Compound	Space group	Functional	Compression modulus [GPa]	lab value
orthorhombic ordered AlAs0.25P0.5Sb0.25	No. 38	PET-MAD-S 1.6 (machine-learned potential)	67	-
orthorhombic B6P4SbAs	No. 21	MACE-MPA-0 (machine-learned potential)	158	-
tetragonal silver indium telluride	No. 122	PET-OMat-S (machine-learned potential)	36	bulk modulus 29.6 GPa (chalcopyrite)
orthorhombic GaAlInAs3	No. 20	PET-MAD-S 1.6 (machine-learned potential)	63	-
YScInN3	P3m1	MACE-MPA-0+D3(BJ) (machine-learned potential)	174	-
SnGe	F-43m	PET-OMAD-S (machine-learned potential)	49	-
orthorhombic ordered Li4Si0.5Ge0.5O4	No. 38	GGA-PBE	87	-
AgSe3	Im-3m	revPBE+D3(BJ)	82	-
Sc6InGa2N9	P-31m	PET-OMat-S+D3(BJ) (machine-learned potential)	203	-
orthorhombic Ga3In3P2As4	No. 21	MACE-MPA-0 (machine-learned potential)	61	-
monoclinic ordered InAs0.25P0.25Sb0.5	No. 6	PET-OMat-S+D3(BJ) (machine-learned potential)	48	-
rhombohedral In4AuIr	No. 166	PET-MAD-S 1.6 (machine-learned potential)	86	-
Al4As3P	P-43m	PET-OMat-S (machine-learned potential)	71	-
germanium	-	PW91	61	bulk modulus 75.2 GPa (single crystal, 298 K, from single-crystal stiffnesses)
monoclinic NiTiY2O6	No. 14	SevenNet-0 (machine-learned potential)	153	-
rhombohedral InAlO3	No. 161	DFT-LDA	194	-